Calculated properties

## MoMn2Al5 (I4/mmm), -4.5% uniaxial strain along [100]
LDA results
N(E) within ~0.2 eV of E_F: 0.631 states/eV per atom
spin polarization P close to the Fermi level: -8.18 %
max. atomic spin moment m_s: 2.103 Bohr magnetons

## VCo4Al3 (P4/mmm)
LDA+SOC results
net spin moment: 0.1 Bohr magnetons per atom

## CuAu2Sn4 (R-3m)
HSE12s results
calculated E_g: 0.0 eV

## Mg2AgAuO4 (Cmmm)
MACE-MPA-0 (machine-learned potential) results
E_form: -1.4 eV atom⁻¹